Computed values

bare Cu2O(111), surface Cu atom (bonded to O, and to N of the adsorbate; 0.5 Å below the adsorbate-free surface's top heavy atom) beside intact adsorbed pyridine, coverage 0.81 per nm²
functional: r²SCAN ΔSCF on r²SCAN+rVV10 geometries
remark: its lab check passed, but had no case like this; another termination may be more stable; the surface is metastable, as it has a lower form; includes a rearrangement of the slab; less sure for a transition metal in a compound
XPS chemical shift of Cu 2p3/2 from the substrate component: 0.53 eV
Cu 2p3/2 XPS shift due to initial-state effects, measured from the substrate's own peak: 0.23 eV
relaxation contribution to the Cu 2p3/2 chemical shift with respect to the substrate peak: 0.30 eV